Compound, Case, Method, Remark, Result
amorphous In-Ga-Zn oxide (In:Ga:Zn = 2:1:1), "O atom (bonded to 1 In, 1 Ga and 1 Zn; 2.82 Å from the defect) at interstitial H (charge +1; as a hydroxyl; nearest metals Zn at 2.2 Å, Ga at 2.4 Å, Zn at 2.4 Å, In at 2.6 Å and In at 2.8 Å)", HSE06 on r2SCAN geometries, such values missed their lab check; a learned potential made the glass, C_Q (e²qQ/h) of ¹⁷O 4.83 MHz
low-density amorphous InGaZnO4 (5.53 g/cm³), "O atom (bonded to 1 Ga and 2 Zn at 1.85 to 1.91 Å), defect-free, quenched sample 8", r2SCAN with semicore states, "such values missed their lab check; a learned potential made the glass; the sign means little, as η is near 1", C_Q (e²qQ/h) of ¹⁷O 5.19 MHz
amorphous In-Ga-Zn oxide (In:Ga:Zn = 4:1:1), "O atom (bonded to 2 In, 1 Ga and 1 Zn; 3.90 Å from the defect) at interstitial H (charge -1; as H on metal; nearest metals In at 1.8 Å, In at 2.5 Å, In at 2.9 Å, Zn at 3.3 Å and Zn at 3.5 Å)", LAK on r2SCAN geometries, such values missed their lab check; a learned potential made the glass; usually not the lowest form at this charge; includes a lasting rearrangement of the glass, C_Q (e²qQ/h) of ¹⁷O -1.91 MHz
amorphous In-Ga-Zn oxide (In:Ga:Zn = 1:1:2), "O atom (bonded to 1 In, 1 Ga and 2 Zn; 3.72 Å from the defect) at interstitial H (charge +1; as a hydroxyl; nearest metals Ga at 2.4 Å, Zn at 2.5 Å, Ga at 3.2 Å, In at 3.3 Å and In at 3.6 Å)", LAK on r2SCAN geometries, such values missed their lab check; a learned potential made the glass, C_Q (e²qQ/h) of ¹⁷O -2.73 MHz
amorphous oxide with a metal composition of In:Ga:Zn = 1:2:1, "O atom (bonded to 2 Ga and 1 Zn; 2.82 Å from the defect) at interstitial H (charge -1; as H on metal; nearest metals Ga at 1.6 Å, Zn at 2.1 Å, Ga at 2.7 Å, Ga at 3.1 Å and Ga at 3.2 Å)", DFT (r2SCAN), such values missed their lab check; a learned potential made the glass; usually not the lowest form at this charge; includes a lasting rearrangement of the glass, C_Q (e²qQ/h) of ¹⁷O 4.53 MHz; electric field gradient asymmetry parameter 0.43